## fluorinated m-HfO<sub>2</sub>(-111) with 18.3 F/nm², reaction HfBr3* + F* → Hf vacancy + HfFBr3(g) at a top Hf atom (originally bonded to 6 F; already out on the surface, 6.3 Å from its lattice site), in a rebuilt form of the surface, 1.31 nm² cell
RPBE//r²SCAN+rVV10 results
remark: not checked against measurements; the surface has many rebuilt forms, and lower ones may exist; the surface is metastable, as it has a lower form
desorption energy of the etch product: 0.85 eV